DFT results

SnSi3Ge4 (Pm) was studied in MACE-MPA-0 (machine-learned potential), where its total energy minus that of the Cm configuration in which 42% of pairs are unlike equals -5.251 meV per atom.

ordered In₀.₇₅Al₀.₂₅Sb (Cm, monoclinic) (Cm-ordered, unlike-pair fraction 38%) was studied in optB88-vdW (remark: doubtful: it includes the strain energy of another functional's geometry), where its total energy minus that of the Cm configuration in which 42% of pairs are unlike equals -0.014 meV per atom.

ordered Sc₀.₂₅Al₀.₇₅N (Pm, monoclinic) was studied in r²SCANh (remark: doubtful: it includes the strain energy of another functional's geometry), where its total energy minus that of the Cm configuration in which 42% of pairs are unlike equals -17.67 meV per atom.

Within r²SCAN, ordered In₀.₇₅Ga₀.₂₅N (Cm, monoclinic) (Cm-ordered, unlike-pair fraction 46%) is found to have a total energy minus that of the Cm configuration in which 42% of pairs are unlike of -13.20 meV per atom.

Within MS2, Zn4SSe3 (Cc) (remark: doubtful: it includes the strain energy of another functional's geometry) is found to have a total energy minus that of the Cm configuration in which 42% of pairs are unlike of 0.096 meV per atom.

ordered CdSe₀.₂₅Te₀.₇₅ (Cc, monoclinic) was studied in PET-OMat-S (machine-learned potential), where its total energy minus that of the Cm configuration in which 42% of pairs are unlike equals -0.893 meV per atom.

ordered Al₀.₂₅Ga₀.₇₅N (Cm, monoclinic) (Cm-ordered, unlike-pair fraction 46%) was studied in PET-OMAD-S (machine-learned potential), where its total energy minus that of the Cm configuration in which 42% of pairs are unlike equals -0.907 meV per atom.

Ga3AlSb4 (Cm) (Cm order with 46% unlike pairs) was studied in GGA-PBEsol, where its total energy minus that of the Cm configuration in which 42% of pairs are unlike equals 0.207 meV per atom.